AgSbSe3 (space group C2/m), (100) surface, d_slab = 6.8 Å
functional: r2SCAN meta-GGA
electronic density of states near the Fermi level (within about 0.2 eV): 0.379 states/eV per atom